Crystal	Symmetry	Case	Functional	Electron affinity [eV]
double perovskite La2CoPtO6	-	(010) surface plane, d_slab = 8.7 Å	r2SCAN meta-GGA	4.5
orthorhombic Sr3In2P4 (strontium indium phosphide)	Pnnm	(001) surface plane, d_slab = 8.6 Å	DFT-LDA	3.5